rev-vdW-DF2 gives the dissociation step SiH$_3$CH$_3$(a) → CH$_3$(a) + SiH$_3$(a) on the Si-terminated NbSi$_2$(10$\bar{1}$2) slab with extra Si preadsorbed at an areal density of 13.7 nm⁻² (A = 1.53 nm²) (remark: this method missed its lab check on clean surfaces' barriers; the layer has a lower arrangement that the search missed) an E$_a$ from the adsorbed reactant of 1.60 eV and a TS energy vs. gas-phase reactant of 1.22 eV.
optB88-vdW//rev-vdW-DF2 predicts that the reaction Ta(CH3)2(NH)Cl2* → Ta(CH3)2Cl2* + NH* on N-terminated ε-TaN(10-11) (remark: the same calculation in rev-vdW-DF2 missed its lab check; the barrier may be far too high, as the path may not begin at the reactant's lowest pose; only an estimate, as no saddle converged) has an E$_a$ from the adsorbed reactant of 0.61 eV.
r2SCAN+rVV10//rev-vdW-DF2 predicts that O$_3$* dissociation to O$_2$* + O* on CO/Rh(111) with 9.9 CO species/nm² (A = 1.01 nm²) (remark: the same calculation in rev-vdW-DF2 missed its lab check on clean surfaces' barriers; it may split as it lands; the slab's lower magnetic state isn't used) has an E$_a$ from the adsorbed reactant of 0.02 eV.
RPBE//rev-vdW-DF2 predicts that the reaction Hf(N(CH3)2)2(NH3)* → Hf(HN(CH3)2)(N(CH3)2)(NH2)* on Hf/N-terminated HfN(100) (remark: further bonds break past the saddle) has an E$_a$ from the adsorbed reactant of 1.01 eV.
optB88-vdW//rev-vdW-DF2 gives the decomposition of chemisorbed or physisorbed Al(C$_2$H$_5$)$_2$F to surface-bound Al(C$_2$H$_5$)$_2$ and F on Al/Ru-terminated RuAl(110) (remark: the same calculation in rev-vdW-DF2 missed its lab check; the top lies below the separated reactants or products) an E$_a$ from the adsorbed reactant of 0.50 eV and a TS energy vs. gas-phase reactant of -1.51 eV.
rev-vdW-DF2 predicts that HCOOH* dissociation to HCOO* + H* on CO/Ir(211) with 9.1 CO species/nm² (A = 1.09 nm²) (remark: this method missed its lab check on clean surfaces' barriers) has an E$_a$ from the adsorbed reactant of 0.47 eV, an E$_{TS}$ − E(separately adsorbed products) of 1.01 eV and a difference in gas-referenced transition-state energy between the covered and clean surfaces (covered − clean) of 0.74 eV.
optB88-vdW//rev-vdW-DF2 gives the reaction Al(CH3CH(CH2)CH3)3* → Al(CH3CH(CH2)CH3)2* + CH3CH(CH2)CH3* on Al/Ni-terminated NiAl(110) precovered with 1.2 acac per nm² (1.64 nm² cell, acac: acetylacetonate) (remark: the same calculation in rev-vdW-DF2 missed its lab check on clean surfaces' barriers; the saddle has no imaginary mode on a rigid slab) an E$_a$ from the adsorbed reactant of 0.22 eV and a TS energy vs. gas-phase reactant of -1.27 eV.
RPBE//rev-vdW-DF2 predicts that CH$_3$O* → CH$_3$* + O* on the Al-terminated Ni$_2$Al$_3$(10$\bar{1}$1) surface has an E$_a$ from the adsorbed reactant of 1.69 eV.
r2SCAN+rVV10//rev-vdW-DF2 predicts that MoCl$_5$* → MoCl$_4$* + Cl* on Mo(321) already carrying 5.4 × 10¹⁴ Al adatoms/cm² (A = 1.11 nm²) (remark: the same calculation in rev-vdW-DF2 missed its lab check on clean surfaces' barriers; it may split as it lands; the top lies below the separated reactants or products) has an E$_a$ from the adsorbed reactant of -0.08 eV.
optB88-vdW//rev-vdW-DF2 gives CH$_3$CH$_2$CH$_3$(ads) → CH$_3$CHCH$_3$(ads) + H(ads) on Al/Cu-terminated η2-CuAl(001) in the b < c < a axis setting (remark: the same calculation in rev-vdW-DF2 missed its lab check) an E$_a$ from the adsorbed reactant of 1.33 eV and a TS energy vs. gas-phase reactant of 0.96 eV.
rev-vdW-DF2 gives SiH$_3$Cl* dissociation to SiH$_2$Cl* + H* on the (112) face of Si-terminated tetragonal MoSi$_2$ carrying 4.0 N(CH$_3$)$_2$ per nm² (A = 1.24 nm²) (remark: this method missed its lab check on clean surfaces' barriers) an E$_a$ from the adsorbed reactant of 0.73 eV, an E$_{TS}$ − E(separately adsorbed products) of 1.23 eV and a TS energy vs. gas-phase reactant of 0.42 eV.
optB88-vdW//rev-vdW-DF2 gives Mo(NH$_2$)(PF$_3$)$_2$* → Mo(NH$_2$)(PF$_3$)* + PF$_3$* on the Mo/N-terminated β-Mo$_2$N(001) surface (remark: the same calculation in rev-vdW-DF2 missed its lab check; an earlier saddle may be higher; only an estimate, as no saddle converged) an E$_a$ from the adsorbed reactant of 0.24 eV.
optB88-vdW//rev-vdW-DF2 predicts that the decomposition of chemisorbed or physisorbed CH$_3$CH$_2$CCH to surface-bound CH$_3$CH$_2$CC and H on Co/Si-terminated CoSi$_2$(110) (remark: the same calculation in rev-vdW-DF2 missed its lab check) has an E$_a$ from the adsorbed reactant of 1.82 eV and a TS energy vs. gas-phase reactant of -0.74 eV.
optB88-vdW//rev-vdW-DF2 predicts that the reaction CH3CH(CH3)OH* → CH3CH(CH3)O* + H* on Ru(0001) precovered with 9.8 O per nm² (1.02 nm² cell) (remark: the same calculation in rev-vdW-DF2 missed its lab check on clean surfaces' barriers) has an E$_a$ from the adsorbed reactant of 1.35 eV and a difference in gas-referenced transition-state energy between the covered and clean surfaces (covered − clean) of 0.23 eV.
RPBE//rev-vdW-DF2 predicts that AlHBr(ads) → AlBr(ads) + H(ads) on Al-terminated D023-ZrAl$_3$(110) has an E$_a$ from the adsorbed reactant of 0.26 eV.
rev-vdW-DF2 gives SiH$_2$Cl$_2$(a) → SiHCl$_2$(a) + H(a) on Si-terminated TaSi$_2$(10$\bar{1}$2) predosed to a coverage of 17.7 Ta atoms/nm² (A = 1.53 nm²) (remark: this method missed its lab check on clean surfaces' barriers; the surface itself rearranges; an adsorbed state may be short-lived; it may split as it lands; the layer has a lower arrangement that the search missed; the barrier may be far too high, as the path may not begin at the reactant's lowest pose; the saddle is mainly another motion than the bond's breaking; further bonds break past the saddle) an E$_a$ from the adsorbed reactant of 2.66 eV.
RPBE//rev-vdW-DF2 gives CH$_3$CH(CH$_3$)NCHCH$_3$* dissociation to CH$_3$CH(CH$_3$)NCCH$_3$* and H* on NiSi(010) with mixed Ni/Si termination (indexed with b < a < c) an E$_a$ from the adsorbed reactant of 0.79 eV and a TS energy vs. gas-phase reactant of -0.01 eV.
RPBE//rev-vdW-DF2 gives Cl transfer from adsorbed SiHCl to the Si/Ti-terminated C54-TiSi$_2$(131) surface (unit cell with a < b < c) to give SiH* and Cl* (remark: the saddle has no imaginary mode on a rigid slab) an E$_a$ from the adsorbed reactant of 0.00 eV.
RPBE//rev-vdW-DF2 gives the reaction SiH2I2* → SiH2I* + I* on Si-terminated Mo5Si3(110) (remark: the barrier may be too low, as DFT didn't follow the whole path; it probably has a faster way to split) an E$_a$ from the adsorbed reactant of 0.43 eV and a TS energy vs. gas-phase reactant of -0.10 eV.
rev-vdW-DF2 predicts that the dissociation of adsorbed CHNH to adsorbed CH and NH on Sc/Si-terminated ScSi(010) (c < a < b setting) (remark: this method missed its lab check) has an E$_a$ from the adsorbed reactant of 1.19 eV.
RPBE//rev-vdW-DF2 gives the reaction Al(dmap)(CH3)2* → Al(CH3)2* + dmap* on Al/Cu-terminated θ-CuAl2(101) (dmap: 1-dimethylamino-2-propoxide) (remark: DFT didn't follow the whole path) an E$_a$ from the adsorbed reactant of 0.89 eV and a TS energy vs. gas-phase reactant of 0.70 eV.
RPBE//rev-vdW-DF2 gives H loss from SiH$_4$* to give SiH$_3$* and H* on the Si-terminated (112) facet of tetragonal-phase WSi$_2$ already carrying 18.5 W adatoms per nm² (A = 1.24 nm²) (remark: an adsorbed state may be short-lived; it may split as it lands; the surface itself rearranges; the layer rearranges into a higher form than its reference, and a lower one may exist; the layer is metastable; only an estimate, as no saddle converged) an E$_a$ from the adsorbed reactant of 0.49 eV.
optB88-vdW//rev-vdW-DF2 gives the bond scission step Si(CH$_3$)$_3$(OC(CF$_3$)(CHC(CF$_3$)(O)))(ad) → Si(CH$_3$)$_2$(OC(CF$_3$)(CHC(CF$_3$)(O)))(ad) + CH$_3$(ad) at the (111) face of Cu (remark: the same calculation in rev-vdW-DF2 missed its lab check) an E$_a$ from the adsorbed reactant of 1.85 eV and a TS energy vs. gas-phase reactant of 0.85 eV.
r2SCAN+rVV10//rev-vdW-DF2 gives the surface reaction SiH$_2$I$_2$(ads) → SiH$_2$I(ads) + I(ads) on Co/Si-terminated CoSi(100) initially covered with CO at 3.4 per nm² (A = 1.17 nm²) (remark: the same calculation in rev-vdW-DF2 missed its lab check on clean surfaces' barriers; an adsorbed state may be short-lived; the slab's lower magnetic state isn't used) an E$_a$ from the adsorbed reactant of 0.47 eV.